crystal, space group, theory, computed energy band gap [eV]
IrRu3, P63/mmc, PBEsol, 0.00